Simulation summary

When Cu2LuO2S2Sc (space group P4mm) is calculated with B1WC, the theoretical band gap is 2.50 eV.

We ran PBEsol on Zr3W2AlC2 (space group P3m1) and found that its theoretical band gap is 0.00 eV.

We ran GW (G₀W₀@HSE06) on ClHfS2Tl (space group P21/m) (under uniaxial strain of +3% in the [010] direction, other dimensions fixed) and found that its theoretical band gap is 2.76 eV.

We ran DD-RSH-CAM on CoSiV (space group F-43m) (+2.4% (001) biaxial strain) and found that its theoretical band gap is 1.14 eV.

We ran PBEsol on Ga3AlP4 (space group P3m1) (on the lattice of Ga3AlAs4) and found that its theoretical band gap is 0.98 eV.

When Al2La6O (space group Fm-3m) (under uniaxial strain of +1.5% in the [110] direction, other dimensions fixed) is calculated with r2SCAN, the theoretical band gap is 0.00 eV.

When TlSb2O4Br (space group P4/mmm) is calculated with M11, the theoretical band gap is 6.37 eV.

We ran DD-r²SCANH on CdHgTe8Zn6 (space group P3m1) and found that its theoretical band gap is 1.50 eV.

When Al2NiRh3 (space group P4/mmm) is calculated with PBEsol, the theoretical band gap is 0.00 eV.

When AuGe2NiY (space group I-4m2) is calculated with WC, the theoretical band gap is 0.00 eV.

When AgAl4AuCa6 (space group I4/mmm) (in the unit cell of Ca6AgAuIn4) is calculated with HSEsol, the theoretical band gap is 0.00 eV.

When ordered Mg0.5Zn0.5O (space group Pmmn) is calculated with r²SCANh, the theoretical band gap is 4.02 eV. In the lab, Mg0.5Zn0.5O (alloy) shows a band gap of 4.5 eV (film, metastable solid solution).